Computed values

We ran PBEsol + dilute-defect thermodynamics on Re2Al (space group No. 139) (Re-rich by 0.2 at.%) (remark: the same calculation in r2SCAN missed its lab check on diffusion in compounds; the path's top is no true saddle, so the barrier is a little low) and found that its Q_eff for basal-plane diffusion via Re vacancies at 300 °C, E_f + Em is 5.25 eV.